Calculated properties

## L21 TiPd2In
HSE06 results
remark: doubtful: it includes the strain energy of another functional's geometry
ΔH_f: -0.7 eV/atom